Simulation summary

AM05 predicts that the (100) surface plane of PbS5Sn4 (I4, tetragonal) (9.1 Å film) has an EA of 3.39 eV.
HISS gives a (100) slab of AsCuSe2 (about 8 Å thick (on the ordered crystal's own axes), with Sb for the outermost As) an EA of 4.25 eV.
rMS-RPBEl predicts that a 2D sheet of Mo2Se3Te (Pm, monoclinic) (1 layer) (remark: doubtful) has an EA of 4.98 eV.
r2SCAN+rVV10 gives the (001) surface plane of FeGeHf (P4/nmm, tetragonal) (6.2 Å film) an EA of 3.15 eV.
HSE06 hybrid DFT gives the (110) surface of La2YCu3O6 (C2/m) (3.6 Å film) an EA of 1.83 eV.
r2SCAN meta-GGA predicts that the (010) surface plane of Cd2HgSSe2 (Cmc21, orthorhombic) (3.7 Å film) has an EA of 3.93 eV.
GGA-PBEsol gives the (110) surface plane of F6GeTl2 (Fm-3m, cubic) (9.0 Å film) an EA of 3.14 eV.
HSE12 predicts that the (100) surface of BaAgBiS3 (P21/m) (8.2 Å film) has an EA of 4.41 eV.
HSE06 hybrid DFT predicts that the (010) surface plane of CsF2Tl (C2/m, monoclinic) (8.3 Å film) has an EA of 1.01 eV.
r2SCAN meta-GGA predicts that the (110) surface plane of Bi2Mg2Sr (C2/m, monoclinic) (9.0 Å film) has an EA of 3.43 eV.
r2SCAN meta-GGA predicts that the (110) surface plane of BaBiCu (I41md, tetragonal) (8.3 Å film) has an EA of 3.05 eV.
HSE06 hybrid DFT gives the (11-20) surface of NaCd4As3 (R-3m) (4.4 Å film) an EA of 3.56 eV.